According to PET-OMat-S (machine-learned potential), Ru2Fe4CoNi5 in I4mm (remark: doubtful: the cell and its end members may not have kept one structure) has an energy relative to the composition-weighted average of RuFe<sub>2</sub>Ni<sub>3</sub> and RuFe<sub>2</sub>Co<sub>3</sub> in their P4/mmm forms of -1.910 meV/atom.

At the r2SCAN level, manganese incorporated on the tungsten sublattice (Mn<sub>W</sub>) in tungsten titanium silicide (WTiSi<sub>2</sub>) in P-6m2 (1 in 9) (remark: doubtful: it includes the strain energy of another functional's geometry) shows a substitution energy E<sub>sub</sub> of -0.01 eV.

At the PBEsol level, α-TiO in C2/m shows a smallest interatomic separation of 1.973 Å.

At the LDA level, AgGaSeTe in P3m1 (remark: doubtful: it includes the strain energy of another functional's geometry) shows a heat of formation of -0.13 eV per atom.